Calculated properties

1. In-Zn-O in the amorphous phase (In:Zn at. ratio 1:3), O atom (bonded to 1 In and 3 Zn at 1.93 to 2.12 Å), defect-free, quenched sample 4: LAK on r2SCAN geometries (remark: such values missed their lab check; a learned potential made the glass) ¹⁷O NMR quadrupolar coupling parameter C_Q -1.70 MHz
2. one platinum atom incorporated on the silicon sublattice in the outermost plane of the silicon-terminated (021) face of ZrSi2, axes c < a < b: BEEF-vdW on rescaled rev-vdW-DF2 geometries (remark: the same calculation in rev-vdW-DF2 missed its lab check on pure metals) formation energy of substitutional Pt on the Si site (referenced to the elemental solids) -0.13 eV, segregation energy E_seg with respect to the same type of site at a depth of 5.6 Å (negative if this site is favoured) -0.57 eV
3. T-phase (P42/nmc) HfO2 (101) film with 6 layers of metal ions and vacuum on both sides, indexed on a 3.6 × 3.6 × 5.2 Å cell, bare, doped with 2 Gd for Hf and 1 O vacancy per 45 Å² cell, dopants in the second cation layer: LDA on r2SCAN+rVV10 geometries (remark: the same calculation in r2SCAN+rVV10 missed its lab check; the doped film is only metastable; the doped film is only metastable with the dopants in the middle) segregation energy (mid-film reference, negative values favorable) -0.481 eV per Gd
4. Mo-substitutional Zr in freestanding ML 2H-MoS2: r2SCAN+rVV10 (remark: a lower bound, as the guest's own compounds aren't counted; not checked against measurements) neutral-state formation energy at Mo-rich chemical potentials, with hexagonal close-packed zirconium as the Zr source -0.41 eV, neutral-state formation energy at S-rich chemical potentials, with hexagonal close-packed zirconium as the Zr source -3.18 eV
5. near-interface N dangling bond back-bonded to two Si for Si2N2O on Si(001), 0.4 Å into the amorphous Si2N2O from interface 1: hybrid DFT (HSE06) (remark: one site in one model; shallow levels aren't counted; the defect moves or rebonds away from this site) most stable defect charge state with the Fermi energy at the top of the silicon valence band 1 e, equilibrium charge state at EF = EC in Si 0.00 e
6. gaseous Ir(allyl)(cod), cod: 1,5-cyclooctadiene: ωB97M-V//PBE0-D3(BJ) ground-state multiplicity 1
7. the gas-phase dissociative electron attachment e⁻ + SiCl3(OSiH3) → SiCl2(OSiH3) + Cl⁻: CCSD(T)//ωB97X-D3(BJ) (remark: not checked against measurements) reaction threshold energy from thermochemistry at 0 K 1.31 eV
8. amorphous In-Ga oxide (In:Ga = 1:2), O atom (bonded to 2 In and 1 Ga; 3.00 Å from the defect) at interstitial H (charge -1; as a hydroxyl; nearest metals In at 2.4 Å, In at 2.7 Å, In at 2.7 Å, In at 2.8 Å and In at 3.0 Å): LAK on r2SCAN geometries (remark: such values missed their lab check; a learned potential made the glass; it may ionize in a larger cell; metals trap two of the electrons, and in HSE06 such forms are almost never as stable as charge +1; includes a lasting rearrangement of the glass) ¹⁷O NMR quadrupolar coupling parameter C_Q 4.62 MHz
9. 4-layer MoSe2 with AbA CaC AcA CbC stacking, sites lettered from the bottom, anions in capitals: optB86b-vdW (remark: not checked against measurements) interplanar spacing across the van der Waals gap between layers 1 and 2 from the bottom 3.168 angstrom, interplanar spacing across the van der Waals gap between layers 2 and 3 from the bottom 3.175 angstrom, interplanar spacing across the van der Waals gap between layers 3 and 4 from the bottom 3.168 angstrom
10. one adsorbed Rh atom at a B-type step (triangular microfacet) of Rh(111) with an alternating Rh–Mg step edge: transition-state theory on RPBE with PBEsol's prefactor (remark: the same calculation in r2SCAN+rVV10 missed its lab check on barriers; the adatom is metastable, as it's lower once it enters or rearranges the surface; the added element's arrangement is assumed; the prefactor is assumed, and may be tenfold off) frequency per pathway of exchange descent at the step edge at 25 °C 2e+07 s⁻¹, frequency per pathway of exchange descent at the step edge at 100 °C 2e+08 s⁻¹, frequency per pathway of exchange descent at the step edge at 250 °C 2.9e+09 s⁻¹, frequency per pathway of exchange descent at the step edge at 400 °C 1.2e+10 s⁻¹
11. cubic BAs [F-43m], interstitial Cu, charge +1, no free-carrier scattering, 1e20 defects/cm³: r2SCAN + T-matrix and Boltzmann transport (remark: this method missed its lab check on dopants that give free carriers) phonon thermal conductivity kph at room temperature for a Casimir length of 20 nm 19.3 W/m-K, phonon thermal conductivity kph at room temperature for a Casimir length of 100 nm 51.4 W/m-K, phonon thermal conductivity kph at room temperature for a Casimir length of 1000 nm 97.1 W/m-K
12. OSiO* on Mo(110): r2SCAN+rVV10//rev-vdW-DF2 (remark: the same calculation in rev-vdW-DF2 missed its lab check) formation energy w.r.t. H2O(g) + SiH4(g) + H2(g) -3.31 eV